Computed values

strontium manganese titanium oxide (Sr3Mn2TiO9) [No. 164] was studied in r2SCAN+U, where its average Bader charge of Sr equals 1.62 e, its average Bader charge of Mn equals 2.03 e, its average Bader charge of Ti equals 2.35 e and its average Bader charge of O equals -1.25 e.
Rb2PbBr3Cl [No. 71] was studied in r2SCAN+rVV10, where its nearest-neighbour Pb–Cl distance equals 2.79 Å, its nearest-neighbour Pb–Br distance equals 2.90 Å and its nearest-neighbour Rb–Br distance equals 3.32 Å.